With rSCAN, we obtain for ZrGa2 (space group P6/mmm) a DOS within ~0.2 eV of EF of 0.168 states/eV per atom and an average band velocity magnitude at EF of 4.913 10⁵ m/s.

With MS1, we obtain for AlIn2As3 (space group P-3m1) (remark: doubtful) a DOS within ~0.2 eV of EF of 0.474 states/eV per atom.

With optB88-vdW, we obtain for ZnCuSb (space group Cmcm) (remark: doubtful) a DOS within ~0.2 eV of EF of 0.282 states/eV per atom.

With N12, we obtain for GaGe2Bi (space group I-42d) a DOS within ~0.2 eV of EF of 0.105 states/eV per atom.

Calculations on AlZnTi2 (space group I4/mmm) with DFT-LDA yield a DOS within ~0.2 eV of EF of 0.896 states/eV per atom and an average band velocity magnitude at EF of 3.413 10⁵ m/s.

With AM05, we obtain for SnAuNi2 (space group Fm-3m) a DOS within ~0.2 eV of EF of 0.525 states/eV per atom and an average band velocity magnitude at EF of 6.708 10⁵ m/s.

Calculations on Sc3BC3 (space group P4/mmm) with BLYP yield a DOS within ~0.2 eV of EF of 0.284 states/eV per atom.

With BLYP, we obtain for Ta3W5 (space group Cmmm) a DOS within ~0.2 eV of EF of 0.462 states/eV per atom.

With r2SCAN meta-GGA, we obtain for Nb2TaN (space group C2/m) a DOS within ~0.2 eV of EF of 0.494 states/eV per atom and an average band velocity magnitude at EF of 4.229 10⁵ m/s.

With GGA-PBEsol, we obtain for Zr3AuAl3Si2 (space group P-62m) a DOS within ~0.2 eV of EF of 0.602 states/eV per atom, a Voigt–Reuss–Hill shear modulus of 53.06 GPa, an aggregate Young's modulus Y (VRH) of 141.1 GPa, an elastic constant C11 of 188.7 GPa, an elastic constant C12 of 122.3 GPa and an elastic constant C13 of 103.8 GPa.

With r2SCAN+rVV10, we obtain for AgPdY2 (space group Fm-3m) a DOS within ~0.2 eV of EF of 0.657 states/eV per atom and an average band velocity magnitude at EF of 5.770 10⁵ m/s.

Calculations on Pd4HfMg3 (space group P4/mmm) with TPSS yield a DOS within ~0.2 eV of EF of 0.507 states/eV per atom.